Calculated properties

Ru₃ReSi₄ in Im3̄m, cubic by phonons alone in r²SCAN, at 300 K => electronic mean free path ℓ at room temperature calculated with r²SCAN 13.0 nm
rock-salt YTe in Fm3̄m, cubic by r²SCAN, from the optical spectrum => free-carrier plasma energy 5.86 eV
LaPd3Se4 in Pm-3n, (211) surface by r²SCAN => E_vac − E_F 4.88 eV
LiAlSn3O8 in P63mc, temperature: 300 by HSE => lattice part of the thermal conductivity parallel to c at room temperature (Boltzmann transport theory, HSE06 hybrid DFT) 11.42 W/mK, Δκ_L/κ_L from natural to isotopically pure composition (HSE06, 300 K) 2.4 %
YGeTe₃ in R3̄, rhombohedral by r²SCAN => calculated density 5.12 g/cm³, cohesive energy E_c 3.85 eV atom⁻¹
Cu₇Mn in C2/m, monoclinic by r²SCAN => compression modulus 150 GPa
Hf₃BN₂ in Immm, orthorhombic by Eliashberg theory (on r²SCAN's linear response, with PBEsol's spin-orbit correction) => electron–phonon coupling constant times mean square phonon energy (r2SCAN, including any spin–orbit correction) 925 meV², logarithmic average phonon frequency ω_log in r2SCAN, including any spin-orbit correction 31.4 meV
SnKF₃ in Pnma, orthorhombic by r²SCAN => compression modulus 20 GPa
AlBe₆CuSe₈ in F4̄3m, cubic by HSE => magnetic moment 0.00 μ_B/atom
InRuNbMg in F4̄3m, cubic by HSE => calculated lowest direct bandgap 1.51 eV
PdCa₂Si in P2₁/m, monoclinic by r²SCAN => compression modulus 49 GPa
Hf2CCl2 in P-3m1 by r²SCAN, from the optical spectrum => free-carrier plasma energy 2.68 eV
AuAgK in Pmma, orthorhombic by r²SCAN+rVV10 => plasma frequency anisotropy ω_p,mid/ω_p,max along the principal axes 0.93, solar absorptivity of a planar surface 31 %, visible light transmission (VLT) at 10 nm film thickness 80 %, −ε′/ε″ (633 nm) 5.37, reflectance (633 nm) 64 %, 633 nm reflectivity contrast between light polarizations 88 points
CdCs₂Se₁₆ in P4̄b2, tetragonal, temperature: 300 by Boltzmann equation in PET-MAD, on a structure that the potential relaxed and DFT didn't => avg. phonon linewidth/frequency (300 K, BTE, ML potential) 24.75 %
La₄ON₂ in R3̄m, rhombohedral by vdW-DF3-opt2 => calculated density 6.86 g/cm³, signed distance to the hull of all other phases (positive above) 26 meV/atom, Fermi-level density of states 0.71 per eV per atom
La₄PbSi₃O₁₃ in P6₃, hexagonal by r²SCAN => E_f -3.34 eV atom⁻¹
V₃CuO₈ in P1̄, triclinic by r²SCAN => mean free path above which phonons carry half of the heat at room temperature (Boltzmann transport, r²SCAN) 32.5 nm, proportion of heat-carrying phonon scattering due to four-phonon interactions in an r2SCAN BTE calculation at room temperature 6.6 %
Sc₂TeO₆ in P4₂/mnm, tetragonal, temperature: 300 by Boltzmann equation in PET-MAD, on a structure that the potential relaxed and DFT didn't => direction-averaged lattice thermal conductivity at room temperature from the phonon BTE with a machine-learning interatomic potential 17.72 W/mK, phonon thermal conductivity in the direction of highest conductivity at room temperature from Boltzmann transport calculations with an ML potential 17.92 W/mK, smallest principal value of the MLIP-based BTE lattice thermal conductivity tensor at room temperature 17.31 W/mK, max-to-min anisotropy ratio of the phonon thermal conductivity at room temperature from BTE calculations with a machine-learned force field 1.04, κ_L,avg (300 K, isotopically pure, BTE, MLIP) 17.94 W/mK, avg. phonon linewidth/frequency (300 K, BTE, ML potential) 1.19 %
ordered SiTe₀.₅S₀.₅ in P2₁, monoclinic by HSE => calculated band gap 1.00 eV
MoVO₅ in P4/n, tetragonal by r²SCAN+U+rVV10 => magnetic moment 0.00 μ_B/atom
Li₂BC₁₁ in Pmm2, orthorhombic, spin-orbit: if heavy by linear response in r²SCAN => total EPC strength 0.26
NaSc2AsS2 in R3m by r²SCAN => compression modulus 63 GPa
AlBeCuO₃ in P3m1, trigonal, temperature: 300, grain: 20 by r²SCAN => lattice thermal conductivity along the c axis at room temperature (BTE, r2SCAN) 55.21 W/mK
Al₆ZnCo₁₂MnZr₆ in R3̄, rhombohedral by GGA-PBEsol (remark: the magnetic order is undecided) => maximum local magnetic moment 3.05 Bohr magnetons, μ_0M 0.10 T, spin polarization ratio at the Fermi energy (absolute value) 46 %, energy of the lowest non-ferromagnetic order relative to the ferromagnetic state 2 meV per magnetic atom